Computed values

crystal  case  method  remark  E_bind(H) w.r.t. H_i 4.9 Å into GaN, positive if bound, E_F at CBM(GaN) [eV]
nitrogen-vacancy–hydrogen complex near the interface of Si₃N₄-capped polar GaN  6.0 Å into the GaN from interface 2, the N face, (000-1), of GaN against Si3N4  HSE06 hybrid DFT  one site in one model; not checked against measurements  1.75